| formula | space group | method | result |
|---|---|---|---|
| YSc2Pd4Al | R-3m | r2SCAN | electrons per atom (filled shells, Al 3p) 2.4; band centre from the Fermi level (filled shells, Al 3p) -3.20 eV |
| RbAgPu2Te4 | Cmcm | r2SCAN+rVV10 | electrons per atom (filled shells, Rb 4p) 6.0; band centre from the valence band top (filled shells, Rb 4p) -11.23 eV; electrons per atom (filled shells, Ag 4d) 9.9; band centre from the valence band top (filled shells, Ag 4d) -4.35 eV; electrons per atom (filled shells, Pu 6d) 2.1; electrons per atom (filled shells, Pu 5f) 5.4 |
| InIBr | C2 | r2SCAN+rVV10 | electrons per atom (filled shells, In 5s) 1.5; band centre from the valence band top (filled shells, In 5s) -3.73 eV; electrons per atom (filled shells, In 5p) 1.2; electrons per atom (filled shells, I 5p) 5.2; band centre from the valence band top (filled shells, I 5p) -1.95 eV; electrons per atom (filled shells, Br 4p) 5.3 |
| Yb(H2PO2)3 | C2/m | r2SCAN+rVV10 | electrons per atom (filled shells, P 3p) 1.9; band centre from the valence band top (filled shells, P 3p) -5.27 eV; electrons per atom (filled shells, O 2p) 5.0; band centre from the valence band top (filled shells, O 2p) -2.83 eV |
| Sr4Ag9In13 | P-6m2 | r2SCAN | electrons per atom (filled shells, Ag 4d) 9.8; band centre from the Fermi level (filled shells, Ag 4d) -5.24 eV; electrons per atom (filled shells, In 5s) 1.3; band centre from the Fermi level (filled shells, In 5s) -5.40 eV; electrons per atom (filled shells, In 5p) 2.4; band centre from the Fermi level (filled shells, In 5p) -2.73 eV |
| SrNiZn | P-6m2 | r2SCAN | electrons per atom (filled shells, Ni 3d) 9.2; band centre from the Fermi level (filled shells, Ni 3d) -1.39 eV; electrons per atom (filled shells, Zn 3d) 10; band centre from the Fermi level (filled shells, Zn 3d) -7.35 eV |
| Sr2CaPd2 | P4/mbm | r2SCAN | electrons per atom (filled shells, Pd 4d) 9.7; band centre from the Fermi level (filled shells, Pd 4d) -2.55 eV |
| C18H15ClO4 | P2_1 | r2SCAN+rVV10 | electrons per atom (filled shells, C 2p) 2.7; band centre from the valence band top (filled shells, C 2p) -5.04 eV; electrons per atom (filled shells, H 1s) 0.7; band centre from the valence band top (filled shells, H 1s) -5.65 eV; electrons per atom (filled shells, O 2p) 4.4; band centre from the valence band top (filled shells, O 2p) -4.18 eV |
| Mg4Ga2Al5 | P2/m | r2SCAN | electrons per atom (filled shells, Ga 4s) 1.3; band centre from the Fermi level (filled shells, Ga 4s) -6.19 eV; electrons per atom (filled shells, Ga 4p) 2.6; band centre from the Fermi level (filled shells, Ga 4p) -3.60 eV; electrons per atom (filled shells, Al 3p) 2.5; band centre from the Fermi level (filled shells, Al 3p) -3.36 eV |
| La3Ni2Rh2Si4 | Immm | r2SCAN | electrons per atom (filled shells, La 5d) 2.1; band centre from the Fermi level (filled shells, La 5d) -2.71 eV; electrons per atom (filled shells, La 4f) 0.2; band centre from the Fermi level (filled shells, La 4f) -1.85 eV; electrons per atom (filled shells, Ni 3d) 8.9; band centre from the Fermi level (filled shells, Ni 3d) -2.19 eV |
| Ag3Sb3O6(PO4)2 | P2_1/c | r2SCAN | electrons per atom (filled shells, P 3p) 1.1; band centre from the valence band top (filled shells, P 3p) -6.41 eV; electrons per atom (filled shells, O 2p) 5.1; band centre from the valence band top (filled shells, O 2p) -3.89 eV |
| MgTiNi2Bi2 | I-42d | r2SCAN | electrons per atom (filled shells, Ti 3d) 2.9; band centre from the valence band top (filled shells, Ti 3d) -1.96 eV; electrons per atom (filled shells, Ni 3d) 9.0; band centre from the valence band top (filled shells, Ni 3d) -2.27 eV; electrons per atom (filled shells, Bi 6s) 1.7; band centre from the valence band top (filled shells, Bi 6s) -11.81 eV |
| SrCu2GaAl | Imm2 | r2SCAN | electrons per atom (filled shells, Al 3p) 2.6; band centre from the Fermi level (filled shells, Al 3p) -2.72 eV |
| CsBa2Mn2F11 | I4/mmm | r2SCAN+U | electrons per atom (filled shells, Cs 5p) 6.0; band centre from the valence band top (filled shells, Cs 5p) -6.29 eV; electrons per atom (filled shells, Ba 5p) 6.0; band centre from the valence band top (filled shells, Ba 5p) -10.85 eV; electrons per atom (filled shells, Mn 3d) 4.8; band centre from the valence band top (filled shells, Mn 3d) -3.70 eV |
| HfTiP | Pnma | r2SCAN | electrons per atom (filled shells, Hf 5d) 3.2; band centre from the Fermi level (filled shells, Hf 5d) -2.38 eV; electrons per atom (filled shells, Ti 3d) 3.1; band centre from the Fermi level (filled shells, Ti 3d) -1.48 eV; electrons per atom (filled shells, P 3p) 3.8; band centre from the Fermi level (filled shells, P 3p) -4.36 eV |
| Ca2N2Se | P-1 | r2SCAN | electrons per atom (filled shells, N 2p) 3.8; band centre from the valence band top (filled shells, N 2p) -5.25 eV; electrons per atom (filled shells, Se 4p) 5.4; band centre from the valence band top (filled shells, Se 4p) -2.52 eV |
| LaCo6Si4 | P-6m2 | r2SCAN | electrons per atom (filled shells, La 5d) 2.6; band centre from the Fermi level (filled shells, La 5d) -3.06 eV; electrons per atom (filled shells, La 4f) 0.2; band centre from the Fermi level (filled shells, La 4f) -1.84 eV; electrons per atom (filled shells, Co 3d) 8.0; band centre from the Fermi level (filled shells, Co 3d) -1.86 eV |
| stannite Cu2ZnGeS4 | I-42m | r2SCAN | electrons per atom (filled shells, Cu 3d) 9.7; band centre from the valence band top (filled shells, Cu 3d) -2.00 eV; electrons per atom (filled shells, Zn 3d) 10; band centre from the valence band top (filled shells, Zn 3d) -7.51 eV; electrons per atom (filled shells, Ge 4s) 1.3; band centre from the valence band top (filled shells, Ge 4s) -11.02 eV |
| Ba2Pd12Sn7 | P-3 | r2SCAN | electrons per atom (filled shells, Sn 5p) 2.7; band centre from the Fermi level (filled shells, Sn 5p) -3.17 eV |
| Ba2InReO6 | Fm-3m | r2SCAN | electrons per atom (filled shells, Ba 5p) 5.9; band centre from the Fermi level (filled shells, Ba 5p) -12.78 eV; electrons per atom (filled shells, In 5s) 0.5; band centre from the Fermi level (filled shells, In 5s) -8.18 eV; electrons per atom (filled shells, In 5p) 0.7; band centre from the Fermi level (filled shells, In 5p) -5.91 eV |
| Ti4OS8Cl6 | C2/c | r2SCAN+rVV10 | electrons per atom (filled shells, Cl 3p) 5.4; band centre from the valence band top (filled shells, Cl 3p) -2.22 eV |
| Y5RuPt2 | Pbam | r2SCAN | electrons per atom (filled shells, Y 4d) 2.0; band centre from the Fermi level (filled shells, Y 4d) -2.17 eV; electrons per atom (filled shells, Ru 4d) 7.6; band centre from the Fermi level (filled shells, Ru 4d) -2.09 eV; electrons per atom (filled shells, Pt 5d) 9.0; band centre from the Fermi level (filled shells, Pt 5d) -3.51 eV |
| NaFe3Cl12 | R3c | r2SCAN+U+rVV10 | electrons per atom (filled shells, Fe 3d) 5.8; band centre from the Fermi level (filled shells, Fe 3d) -5.23 eV; electrons per atom (filled shells, Cl 3p) 5.4; band centre from the Fermi level (filled shells, Cl 3p) -1.55 eV |
| Zn2SnGeN4 | I-4 | r2SCAN | electrons per atom (filled shells, Ge 4s) 1.0; band centre from the valence band top (filled shells, Ge 4s) -10.74 eV; electrons per atom (filled shells, Ge 4p) 1.2; band centre from the valence band top (filled shells, Ge 4p) -4.35 eV; electrons per atom (filled shells, N 2p) 4.5; band centre from the valence band top (filled shells, N 2p) -3.00 eV |